Calculated properties

[DFT-r2SCAN] EuMoO4F [P21/c]: mean on-site interatomic force constant (IFC) for Eu = 203 N/m, mean on-site interatomic force constant (IFC) for Mo = 926 N/m, mean on-site interatomic force constant (IFC) for O = 251 N/m, mean on-site interatomic force constant (IFC) for F = 92 N/m
[DFT-r2SCAN] Sc2SeS2 [Immm]: mean on-site interatomic force constant (IFC) for Sc = 127 N/m, mean on-site interatomic force constant (IFC) for Se = 97 N/m, mean on-site interatomic force constant (IFC) for S = 124 N/m
[r2SCAN+U] NiTa2Te2O10 [P-1]: mean on-site interatomic force constant (IFC) for Ni = 156 N/m, mean on-site interatomic force constant (IFC) for Ta = 561 N/m, mean on-site interatomic force constant (IFC) for Te = 386 N/m, mean on-site interatomic force constant (IFC) for O = 231 N/m
[r2SCAN+rVV10] Ba3SbBO3 [P63/mmc]: mean on-site interatomic force constant (IFC) for Ba = 80 N/m, mean on-site interatomic force constant (IFC) for Sb = 62 N/m, mean on-site interatomic force constant (IFC) for B = 568 N/m, mean on-site interatomic force constant (IFC) for O = 259 N/m
[r2SCAN+U] kagome-staircase Ni3V2O8: mean on-site interatomic force constant (IFC) for Ni = 193 N/m, mean on-site interatomic force constant (IFC) for V = 730 N/m, mean on-site interatomic force constant (IFC) for O = 240 N/m
[DFT-r2SCAN] SrVHO2 [P4/mmm]: mean on-site interatomic force constant (IFC) for Sr = 105 N/m, mean on-site interatomic force constant (IFC) for V = 292 N/m, mean on-site interatomic force constant (IFC) for O = 177 N/m, mean on-site interatomic force constant (IFC) for H = 77 N/m
[r2SCAN+rVV10] C4H12N2S2Zn [C2/c]: mean on-site interatomic force constant (IFC) for N = 752 N/m, mean on-site interatomic force constant (IFC) for H = 234 N/m, mean on-site interatomic force constant (IFC) for Zn = 162 N/m, mean on-site interatomic force constant (IFC) for C = 755 N/m, mean on-site interatomic force constant (IFC) for S = 181 N/m
[r2SCAN+rVV10] K4La3NpSe8 [R-3m]: mean on-site interatomic force constant (IFC) for K = 34 N/m, mean on-site interatomic force constant (IFC) for La = 116 N/m, mean on-site interatomic force constant (IFC) for Np = 115 N/m, mean on-site interatomic force constant (IFC) for Se = 75 N/m
[r2SCAN+rVV10] K4(CO3)2·3H2O [C2/c]: mean on-site interatomic force constant (IFC) for K = 48 N/m, mean on-site interatomic force constant (IFC) for H = 243 N/m, mean on-site interatomic force constant (IFC) for C = 879 N/m, mean on-site interatomic force constant (IFC) for O = 415 N/m
[r2SCAN+rVV10] CdAlCl4 [P-1]: mean on-site interatomic force constant (IFC) for Cd = 76 N/m, mean on-site interatomic force constant (IFC) for Al = 262 N/m, mean on-site interatomic force constant (IFC) for Cl = 95 N/m
[DFT-r2SCAN] GaCrS3 [Pnma]: mean on-site interatomic force constant (IFC) for Ga = 193 N/m, mean on-site interatomic force constant (IFC) for Cr = 188 N/m, mean on-site interatomic force constant (IFC) for S = 154 N/m
[r2SCAN+rVV10] MgAl2Te4 [I-42m]: mean on-site interatomic force constant (IFC) for Mg = 85 N/m, mean on-site interatomic force constant (IFC) for Al = 130 N/m, mean on-site interatomic force constant (IFC) for Te = 106 N/m
[DFT-r2SCAN] CoPt3 [Pm-3m]: mean on-site interatomic force constant (IFC) for Co = 107 N/m, mean on-site interatomic force constant (IFC) for Pt = 199 N/m
[DFT-r2SCAN] phenakite-type Li2BeF4: mean on-site interatomic force constant (IFC) for Li = 86 N/m, mean on-site interatomic force constant (IFC) for Be = 303 N/m, mean on-site interatomic force constant (IFC) for F = 144 N/m
[DFT-r2SCAN] Ca4SiN4 [P21/c]: mean on-site interatomic force constant (IFC) for Ca = 136 N/m, mean on-site interatomic force constant (IFC) for Si = 457 N/m, mean on-site interatomic force constant (IFC) for N = 205 N/m
[DFT-r2SCAN] Zr3O [R32]: mean on-site interatomic force constant (IFC) for Zr = 171 N/m, mean on-site interatomic force constant (IFC) for O = 161 N/m